First-principles data

Calculations on Ni2AuAgSn4 in C2/m with PET-OMat-S (machine-learned potential) yield a bulk modulus of 82 GPa. With Stillinger-Weber (force field), we obtain for HgCd2SSe2 in I-4m2, tetragonal a bulk modulus of 55 GPa. Calculations on BiNbZr6 in Amm2, orthorhombic with r²SCAN yield a bulk modulus of 98 GPa. With PBEsol, we obtain for AuCa6Sb2 in P-62m, hexagonal a bulk modulus of 40 GPa. With MACE-MPA-0 (machine-learned potential), we obtain for ordered In0.5Al0.5P0.25Sb0.25As0.5 in Cmm2, orthorhombic a bulk modulus of 61 GPa. Calculations on AgCaAsO4 in I-4, tetragonal with MACE-MPA-0 (machine-learned potential) yield a bulk modulus of 45 GPa. With SevenNet-0 (machine-learned potential), we obtain for Hf3Ba2O8 in C2/m, monoclinic a bulk modulus of 95 GPa. Calculations on Zn3Cd2MgS6 in P31m, trigonal with PBEsol yield a bulk modulus of 67 GPa.